| crystal | case | theory | remark | ⁷¹Ga QCC (C_Q) [MHz] |
|---|---|---|---|---|
| amorphous InGaZnO4 (cooled at 270 K/ps) | Ga atom (bonded to 4 O; 3.33 Å from the defect) at an O vacancy holding one H (charge -1; as H on metal; the missing O was bonded to 2 In, 1 Ga and 1 Zn; nearest metals Zn at 1.8 Å, In at 1.8 Å, Ga at 1.9 Å, In at 2.7 Å and Ga at 3.3 Å) | LAK on r²SCAN geometries | such values missed their lab check; a learned potential made the glass; it may ionize in a larger cell; metals trap two of the electrons, and in HSE06 such forms are almost never as stable as charge +1; includes a lasting rearrangement of the glass | 17.2 |